Calculated properties

With r2SCAN+U, we obtain for Mg4Co5Te3O18 (C2/c) a density of states effective mass for electrons of 0.41 m_0, an effective density of states in the conduction band at 300 K of 6.5e+18 cm^-3, a separation between the lowest conduction band and the next one of the same spin of 0.84 eV, a hole effective mass of 13 m_0, a valence band DOS mass of 9.7 m_0 and an effective valence band density of states (300 K) of 7.6e+20 cm^-3.

With r2SCAN+rVV10, we obtain for PbEuTe2 (P4/mmm) a density of states effective mass for electrons of 0.55 m_0, an effective density of states in the conduction band at 300 K of 1e+19 cm^-3, a separation between the lowest conduction band and the next one of the same spin of 0.03 eV, a hole effective mass of 9.1 m_0, a valence band DOS mass of 9.1 m_0 and an effective valence band density of states (300 K) of 6.9e+20 cm^-3.

Calculations on manganese gallium iodide (MnGa<sub>2</sub>I<sub>8</sub>) (C2/m) with r2SCAN+U+rVV10 yield a density of states effective mass for electrons of 0.93 m_0, an effective density of states in the conduction band at 300 K of 2.3e+19 cm^-3, a separation between the lowest conduction band and the next one of the same spin of 0.49 eV, a hole effective mass of 4.0 m_0, a valence band DOS mass of 6.6 m_0 and an effective valence band density of states (300 K) of 4.3e+20 cm^-3.

With r2SCAN, we obtain for LiBePO4 (I-4) a density of states effective mass for electrons of 0.58 m_0, an effective density of states in the conduction band at 300 K of 1.1e+19 cm^-3, an energy offset of the second conduction band from the first of 1.20 eV, a hole effective mass of 7.2 m_0, a valence band DOS mass of 23 m_0 and an effective valence band density of states (300 K) of 2.8e+21 cm^-3.

With r2SCAN+rVV10, we obtain for Cs<sub>3</sub>As<sub>2</sub>Br<sub>6</sub>Cl<sub>3</sub> (P-3m1) a density of states effective mass for electrons of 0.40 m_0, an effective density of states in the conduction band at 300 K of 6.4e+18 cm^-3, an energy offset of the second conduction band from the first of 0.69 eV, a hole effective mass of 1.1 m_0, a valence band DOS mass of 2.3 m_0 and an effective valence band density of states (300 K) of 8.9e+19 cm^-3.

With r2SCAN, we obtain for strontium tin oxide (Sr<sub>4</sub>Sn<sub>3</sub>O<sub>10</sub>) (I4/mmm) a density of states effective mass for electrons of 0.34 m_0, an effective density of states in the conduction band at 300 K of 5e+18 cm^-3, an energy offset of the second conduction band from the first of 1.23 eV, a hole effective mass of 2.4 m_0, a valence band DOS mass of 3.5 m_0 and an effective valence band density of states (300 K) of 1.6e+20 cm^-3.

With r2SCAN+rVV10, we obtain for PrAcS3 (Pnma) a density of states effective mass for electrons of 0.44 m_0, an effective density of states in the conduction band at 300 K of 7.3e+18 cm^-3, an energy offset of the second conduction band from the first of 0.48 eV, a hole effective mass of 1.1 m_0, a valence band DOS mass of 2.6 m_0 and an effective valence band density of states (300 K) of 1.1e+20 cm^-3.

With r2SCAN+rVV10, we obtain for CeH₂Cl (P3̄m1) a density of states effective mass for electrons of 8.9 m_0, an effective density of states in the conduction band at 300 K of 6.6e+20 cm^-3, a separation between the lowest conduction band and the next one of the same spin of 0.11 eV, an absolute energy difference between the majority- and minority-spin conduction band edges of 0.52 eV, a hole effective mass of 16 m_0 and a valence band DOS mass of 11 m_0.

Calculations on thallium strontium uranium chloride (TlSrUCl<sub>6</sub>) (P-31c) with r2SCAN+U yield a density of states effective mass for electrons of 3.9 m_0, an effective density of states in the conduction band at 300 K of 1.9e+20 cm^-3, a separation between the lowest conduction band and the next one of the same spin of 0.00 eV, an absolute energy difference between the majority- and minority-spin conduction band edges of 0.19 eV, a valence band DOS mass of 33 m_0 and an effective valence band density of states (300 K) of 4.7e+21 cm^-3.

With r2SCAN+U+rVV10, we obtain for mercury nickel iodide (HgNi<sub>2</sub>I<sub>6</sub>) (P-31m) a density of states effective mass for electrons of 8.1 m_0, an effective density of states in the conduction band at 300 K of 5.8e+20 cm^-3, a separation between the lowest conduction band and the next one of the same spin of 0.01 eV, a hole effective mass of 1.3 m_0, a valence band DOS mass of 5.0 m_0 and an effective valence band density of states (300 K) of 2.8e+20 cm^-3.

With r2SCAN+U, we obtain for RbMnHP<sub>3</sub>O<sub>10</sub> (C2) a density of states effective mass for electrons of 1.5 m_0, an effective density of states in the conduction band at 300 K of 4.5e+19 cm^-3, a separation between the lowest conduction band and the next one of the same spin of 0.87 eV, an absolute energy difference between the majority- and minority-spin conduction band edges of 2.51 eV, a hole effective mass of 4.5 m_0 and a valence band DOS mass of 2.6 m_0.

Calculations on TlCeIn2Cl6 (R3) with r2SCAN+U yield a density of states effective mass for electrons of 37 m_0, an effective density of states in the conduction band at 300 K of 5.5e+21 cm^-3, a separation between the lowest conduction band and the next one of the same spin of 0.00 eV, an absolute energy difference between the majority- and minority-spin conduction band edges of 0.78 eV, a valence band DOS mass of 20 m_0 and an effective valence band density of states (300 K) of 2.3e+21 cm^-3.

With r2SCAN+rVV10, we obtain for potassium gold neptunium sulfide (KAuNpS<sub>3</sub>) (Cmcm) a density of states effective mass for electrons of 7.2 m_0, an effective density of states in the conduction band at 300 K of 4.8e+20 cm^-3, a separation between the lowest conduction band and the next one of the same spin of 0.00 eV, a hole effective mass of 3.5 m_0, a valence band DOS mass of 5.3 m_0 and an effective valence band density of states (300 K) of 3e+20 cm^-3.

With r2SCAN, we obtain for apatite-type Eu<sub>5</sub>(PO<sub>4</sub>)<sub>3</sub>Cl a density of states effective mass for electrons of 0.32 m_0, an effective density of states in the conduction band at 300 K of 4.6e+18 cm^-3, a separation between the lowest conduction band and the next one of the same spin of 0.36 eV, an absolute energy difference between the majority- and minority-spin conduction band edges of 0.45 eV, a valence band DOS mass of 26 m_0 and an effective valence band density of states (300 K) of 3.2e+21 cm^-3.

With r2SCAN+rVV10, we obtain for sodium manganese scandium telluride (NaMnScTe<sub>3</sub>) (Cmcm) a density of states effective mass for electrons of 1.9 m_0, an effective density of states in the conduction band at 300 K of 6.5e+19 cm^-3, a separation between the lowest conduction band and the next one of the same spin of 0.00 eV, a hole effective mass of 1.0 m_0, a valence band DOS mass of 2.3 m_0 and an effective valence band density of states (300 K) of 9e+19 cm^-3.

With r2SCAN, we obtain for lithium yttrium plutonium fluoride (Li<sub>2</sub>YPuF<sub>8</sub>) (I-4) a density of states effective mass for electrons of 35 m_0, an effective density of states in the conduction band at 300 K of 5.1e+21 cm^-3, a separation between the lowest conduction band and the next one of the same spin of 0.14 eV, an absolute energy difference between the majority- and minority-spin conduction band edges of 1.61 eV, a valence band DOS mass of 34 m_0 and an effective valence band density of states (300 K) of 4.9e+21 cm^-3.

Calculations on yttrium ruthenium oxide (YRuO<sub>4</sub>) (P2<sub>1</sub>/c) with r2SCAN yield a density of states effective mass for electrons of 1.6 m_0, an effective density of states in the conduction band at 300 K of 5.1e+19 cm^-3, a separation between the lowest conduction band and the next one of the same spin of 0.00 eV, a hole effective mass of 5.4 m_0, a valence band DOS mass of 6.4 m_0 and an effective valence band density of states (300 K) of 4.1e+20 cm^-3.

Calculations on C<sub>4</sub>H<sub>14</sub>Cl<sub>2</sub>N<sub>2</sub> (P2<sub>1</sub>/c) with r2SCAN+rVV10 yield a density of states effective mass for electrons of 1.2 m_0, an effective density of states in the conduction band at 300 K of 3.4e+19 cm^-3, an energy offset of the second conduction band from the first of 0.43 eV, a hole effective mass of 2.2 m_0, a valence band DOS mass of 2.6 m_0 and an effective valence band density of states (300 K) of 1e+20 cm^-3.

With r2SCAN+rVV10, we obtain for lithium terbium dysprosium telluride (Li<sub>4</sub>TbDy<sub>3</sub>Te<sub>8</sub>) (R-3m) a density of states effective mass for electrons of 1.0 m_0, an effective density of states in the conduction band at 300 K of 2.6e+19 cm^-3, an energy offset of the second conduction band from the first of 0.00 eV, a hole effective mass of 0.57 m_0, a valence band DOS mass of 1.6 m_0 and an effective valence band density of states (300 K) of 5.2e+19 cm^-3.

Calculations on Sb2TeBr (R-3m) with r2SCAN+rVV10 yield a density of states effective mass for electrons of 0.13 m_0, an effective density of states in the conduction band at 300 K of 1.2e+18 cm^-3, an energy offset of the second conduction band from the first of 0.43 eV, a hole effective mass of 0.55 m_0, a valence band DOS mass of 1.0 m_0 and an effective valence band density of states (300 K) of 2.5e+19 cm^-3.

With r2SCAN+U+rVV10, we obtain for vanadium tetrafluoride (VF<sub>4</sub>) (I4/mmm) a density of states effective mass for electrons of 30 m_0, an effective density of states in the conduction band at 300 K of 4.1e+21 cm^-3, a separation between the lowest conduction band and the next one of the same spin of 0.00 eV, a hole effective mass of 5.4 m_0, a valence band DOS mass of 11 m_0 and an effective valence band density of states (300 K) of 9.4e+20 cm^-3.

With r2SCAN, we obtain for Li4AlRh3O8 (R-3m) a density of states effective mass for electrons of 2.7 m_0, an effective density of states in the conduction band at 300 K of 1.1e+20 cm^-3, an energy offset of the second conduction band from the first of 0.22 eV, a hole effective mass of 3.2 m_0, a valence band DOS mass of 6.8 m_0 and an effective valence band density of states (300 K) of 4.4e+20 cm^-3.

Calculations on sodium scandium zirconium sulfide (Na<sub>2</sub>Sc<sub>2</sub>ZrS<sub>6</sub>) (C2/m) with r2SCAN yield a density of states effective mass for electrons of 1.9 m_0, an effective density of states in the conduction band at 300 K of 6.6e+19 cm^-3, an energy offset of the second conduction band from the first of 0.26 eV, a hole effective mass of 0.69 m_0, a valence band DOS mass of 1.9 m_0 and an effective valence band density of states (300 K) of 6.4e+19 cm^-3.

With r2SCAN, we obtain for lithium mercury oxide (Li<sub>2</sub>HgO<sub>2</sub>) (I4/mmm) a density of states effective mass for electrons of 1.5 m_0, an effective density of states in the conduction band at 300 K of 4.5e+19 cm^-3, an energy offset of the second conduction band from the first of 2.92 eV, a hole effective mass of 1.7 m_0, a valence band DOS mass of 6.4 m_0 and an effective valence band density of states (300 K) of 4e+20 cm^-3.